Task: estimate the rev-vdW-DF2 result for the reaction Cu(iPr-amd)* → Cu* + iPr-amd* on Cu(111) (iPr-amd: N,N'-diisopropylacetamidinate).
Answer: Cu-N distance in the transition state (breaking bond) 3.59 Å, magnitude of the transition state's imaginary frequency (rigid slab) 41 cm-1, net Bader charge on the adsorbate in the transition state -0.46 e and zero-point correction to the forward barrier -0.02 eV